First-principles data

## Zn2SiO4 in the amorphous state, reaction Si-O + H2 → Si-H + H-O of one molecule with one Si-O bond, single site picked for low TS energy, d(Si–O) = 1.62 Å, attacked Si coordination 4 O, leaving O coordination 1 Si + 2 Zn, angles to the bond at that O = 120°, 141°
r²SCAN+rVV10 results
remark: a learned potential made the glass; other bonds change too; reducing the cations instead may be far more favourable; rough, as the saddle's unstable mode wasn't resolved; the attacked bond doesn't fully break
ΔE_ZPE at the TS (vs. free gas + empty glass): 0.21 eV